First-principles data

niobium trialuminide (I4/mmm), vacancy-mediated scandium diffusion, substitutional on the Al site, paired with V_Al | r²SCAN | net atomic charge of Sc from Bader analysis, lowest-energy state 1.28 e | magnetic moment of the scandium atom in the minimum-energy configuration 0 μ_B | relaxation volume in the lowest-energy state 5.4 Å³ | minimum Sc-Nb distance in the ground state 2.80 Å | minimum Sc-Al distance in the ground state 2.89 Å